DFT results

PBEsol ΔSCF on r2SCAN+rVV10 geometries predicts that a surface Hf atom (bonded to 4 O, 2 F and H; 1.1 Å below the adsorbate-free surface's top heavy atom) beside intact adsorbed SiH4 on fluorinated monoclinic HfO2(001), with 7.6 bridging F per nm² (coverage 0.95 per nm²) (remark: its lab check passed, but had no case like this; one of several forms of this termination; the surface is metastable, as it has a lower form; less sure for a transition metal in a compound) has a Hf 4f7/2 relative binding energy (substrate line set to zero) of 0.13 eV.